DFT results

| Formula | Space group | Method | Result |
|---|---|---|---|
| MgZnSnF6 | P312 | r2SCAN | cell volume per atom 13.8 A^3/atom |
| Ba2CaWN4 | #61 | r2SCAN+SOC | r²SCAN energy gap with spin-orbit interaction 2.79 eV |
| PdRhGeO6 | #102 | r2SCAN | mean atoms-in-molecules (AIM) charge on Pd 1.60 e; mean atoms-in-molecules (AIM) charge on Rh 1.74 e; mean atoms-in-molecules (AIM) charge on Ge 2.56 e; mean atoms-in-molecules (AIM) charge on O -0.98 e |
| bcc Cr | - | r2SCAN | CIE L* 76; CIE a* 1; CIE b* 0.00; CIE 1976 a,b chroma 1 |
| HfFeSb | #189 | r2SCAN | EFG Vzz (Hf) 7.17 ×10²¹ V/m²; η of the EFG at Hf 0.72; magnitude of the Hf quadrupole coupling constant 584 MHz; highest Hf NQR frequency 118 MHz; EFG Vzz (Fe) -1.06 ×10²¹ V/m²; η of the EFG at Fe 0.84 |
| Mg3AuGa3Ge2 | #189 | r2SCAN | λ_dip (reflectance) 520 nm; reflectivity at the bottom of the spectral dip 60 % |
| NiRh4ZnAl2 | #123 | r2SCAN | DOS at the Fermi level 0.35 per eV per atom |
| Ca4Rh7As6 | Im-3m | r2SCAN | cell volume per atom 17.1 A^3/atom |
| PdPt3Te8 | #12 | r2SCAN+rVV10 | real part of the relative permittivity at 633 nm -8.6; imaginary permittivity ε″ at 633 nm 30 |
| KNiAl2(PO4)3·2H2O | C2/c | r2SCAN+U shifted to the HSE06 gap | refractive index along the c axis at 589 nm 1.56; index of refraction for 589 nm light polarized perpendicular to the bc-plane 1.57; refractive index at 589 nm for light polarized along b 1.60 |
| Sr2Ir4ZnGa3 | P-4m2 | r2SCAN | G 41.5 GPa; elastic modulus (E) 112 GPa; negative ratio of transverse to axial strain 0.35; density ρ 10.7 g/cc; bulk modulus under hydrostatic loading 122 GPa; universal elastic anisotropy index 0.34 |
| AgMoF6 | #2 | r2SCAN+U | density-of-states mass of conduction electrons 5.3 m_0; NC (300 K) 3.1e+20 per cm³; separation between the lowest conduction band and the next one of the same spin 0.03 eV; ΔE from CBM to opposite-spin CBM 0.59 eV; effective hole mass 3.0 m_0; m*_DOS,h 2.4 m_0 |
| RaTl2Po2 | #166 | r2SCAN+rVV10 shifted to the HSE06 gap | long-wavelength refractive index 3.22; electronic contribution to the dielectric constant 10.4; refractive index n (λ = 589 nm) 4.31; Δn (long-wavelength limit) 0.281; optical anisotropy Δn (589 nm) 0.665; photon energy hν at the 1 per micron onset of direct absorption 2.01 eV |
| Ba2TeSe | #59 | r2SCAN+rVV10 | slope of Eg versus pressure -52.1 meV/GPa; computed band gap volume deformation potential 1.88 eV; computed dE_g^dir/d ln V 1.88 eV; bulk modulus under hydrostatic loading 36.0 GPa |
| MgZr2TiC | #123 | r2SCAN | 11 component of the elastic stiffness tensor in Voigt notation 280 GPa; 12 component of the elastic stiffness tensor in Voigt notation 45.1 GPa; 13 component of the elastic stiffness tensor in Voigt notation 61.0 GPa; 33 component of the elastic stiffness tensor in Voigt notation 240 GPa; 44 component of the elastic stiffness tensor in Voigt notation 84.7 GPa; 66 component of the elastic stiffness tensor in Voigt notation 71.0 GPa |
| LaYAl3 | #63 | r2SCAN | La 5d orbital occupancy per atom 2.1; centroid of the occupied La 5d PDOS (EF = 0) -1.47 eV; La 4f orbital occupancy per atom 0.1; centroid of the occupied La 4f PDOS (EF = 0) -1.26 eV; Y 4d orbital occupancy per atom 1.9; centroid of the occupied Y 4d PDOS (EF = 0) -1.31 eV |
| Cs2Li2PuS4 | #12 | r2SCAN+rVV10 | computed VBM–CBM gap 0.77 eV |
| BiIrS | P213 | r2SCAN | S 3p orbital occupancy per atom 4.5; occupied S 3p band centre relative to the VBM -4.34 eV |
| CsMgPO4·6H2O | F-43m | r2SCAN | slope of Eg versus pressure 138 meV/GPa; computed band gap volume deformation potential -6.91 eV; computed dE_g^dir/d ln V -7.20 eV; bulk modulus under hydrostatic loading 50.2 GPa |
| CaCr2Al20 | #227 | r2SCAN | EFG Vzz (Ca) 0.00 ×10²¹ V/m²; EFG Vzz (Cr) -1.90 ×10²¹ V/m²; η of the EFG at Cr 0.00; magnitude of the Cr quadrupole coupling constant 6.88 MHz; highest Cr NQR frequency 3.44 MHz |
| Ba2Co2F11 | #145 | r2SCAN+U | Pugh's ductility index (B/G) 1.01; longitudinal elastic wave velocity (vl) 2.82 km s⁻¹; S-wave velocity VS 1.84 km s⁻¹; average sound velocity 2.02 km s⁻¹; ΘD 242 K; amorphous limit of the lattice thermal conductivity 0.58 W m-1 K-1 |
| Cs2HgPtCl6 | #139 | r2SCAN+SOC | valence-band spin splitting 0.00 meV; linear-in-k valence-band spin-splitting parameter 0.00 eV Å; conduction-band spin splitting 0.00 meV; spin-splitting coefficient α for conduction electrons 0.00 eV Å |
| Li4PdIrO6 | #5 | r2SCAN shifted to the HSE06 gap | index of refraction at 589 nm along a principal axis tilted 29° from a 2.05; refractive index approximately perpendicular to (001) at a wavelength of 589 nm 2.26; n (λ = 589 nm, E at 29° to b) 2.84 |
| Ca2CuRuO6 | #5 | r2SCAN+U | EFG Vzz (Ca) -2.79 ×10²¹ V/m²; η of the EFG at Ca 0.47; magnitude of the Ca quadrupole coupling constant 2.75 MHz; highest Ca NQR frequency 0.577 MHz; EFG Vzz (Cu) 6.07 ×10²¹ V/m²; η of the EFG at Cu 0.04 |